Computed values

Calculations on a vacuum-separated Hf0.5Zr0.5O2 (101) slab containing 5 cation planes and constructed from the tetragonal structure (space group P42/nmc) (orientation given in the axes of a 3.6 × 3.6 × 5.2 Å cell, Hf planes alternating with Zr planes, 1 HCl per surface, in-plane cell area 45 Å²) with r2SCAN+rVV10 (remark: not checked against measurements) yield a surface energy (mean of both faces, relative to the crystal and free HCl at 0 K) of 0.74 J/m², an energy relative to the bulk monoclinic (P21/c) phase and free HCl at 0 K of 303.9 meV per cation, an energy of the crystal that it was cut from relative to the bulk monoclinic (P21/c) phase of 94.9 meV per cation and an energy change from the bare film (per HCl taken up, negative if favorable) of -2.151 eV.

Calculations on a substrate-free HfO2 film 4 cation layers thick, cut parallel to the (011) plane of the monoclinic P21/c crystal (clean surface) with r2SCAN on r2SCAN+rVV10 geometries (remark: not checked against measurements) yield a surface energy (mean of both faces) of 1.68 J/m², an energy relative to the bulk monoclinic (P21/c) phase of 978.3 meV per cation and a magnitude of the difference between its faces' vacuum levels of 0.00 eV.

With PBEsol on r2SCAN+rVV10 geometries, we obtain for a free-standing (011) film of 8 cation layers cut from polar orthorhombic (Pca21) ZrO2 (polar axis c, with 1 × (OH⁻ added on the positive face and H⁺ added on the negative face) per 38 Å² cell) (remark: not checked against measurements) a surface energy (mean of both faces, relative to the crystal and free H2O at 0 K) of 1.05 J/m², an energy relative to the bulk monoclinic (P21/c) phase and free H2O at 0 K of 361.9 meV per cation and an energy of the crystal that it was cut from relative to the bulk monoclinic (P21/c) phase of 52.3 meV per cation.